Task: estimate the PET-OMat-S (machine-learned potential) result for Cr3Si-type Nb$_{3}$Si.
Answer: isotropic shear modulus μ (Hill approximation) 58.12 GPa, E$_{VRH}$ 156.8 GPa, stiffness matrix element C11 236.0 GPa, stiffness matrix element C12 141.7 GPa, stiffness matrix element C44 66.84 GPa and VRH Poisson's ratio 0.349

Q: What does PET-OMat-S (machine-learned potential) give for Al$_{3}$P$_{2}$As in P3m1?
A: The isotropic shear modulus μ (Hill approximation) is 44.13 GPa, the E$_{VRH}$ is 111.1 GPa, the stiffness matrix element C11 is 143.6 GPa, the stiffness matrix element C12 is 47.72 GPa, the stiffness matrix element C13 is 38.39 GPa and the stiffness matrix element C33 is 153.5 GPa.

Q: What does PET-OMat-S (machine-learned potential) give for ordered PbSi$_{1.5}$Ge$_{2.5}$ in Cm?
A: The isotropic shear modulus μ (Hill approximation) is 30.06 GPa, the E$_{VRH}$ is 75.69 GPa, the highest Γ-point phonon frequency of the simulation cell is 364.7 cm^-1, the VRH Poisson's ratio is 0.259, the longitudinal acoustic velocity (polycrystalline average) is 4.092 km/s and the transverse acoustic velocity v$_{T}$ in polycrystalline form is 2.334 km/s.

Q: What does GGA-PBEsol give for Ca6As3Br2Cl in P31m?
A: The isotropic shear modulus μ (Hill approximation) is 7.58 GPa, the E$_{VRH}$ is 21.22 GPa, the highest Γ-point phonon frequency of the simulation cell is 243.6 cm^-1, the ΔH$_{mix}$ relative to Ca$_{2}$AsCl (P3m1) and Ca$_{2}$AsBr (P3m1) is 1.978 meV atom⁻¹ and the VRH Poisson's ratio is 0.399.